Simulation summary

TiAu9 in C2/m, (010) surface, 4.0 Å film; HSEsol; electron work function 4.9 eV
Al₂Ti in #194, (101̄0) face, 8.8 Å thin film; r²SCAN+rVV10; electron work function 4.1 eV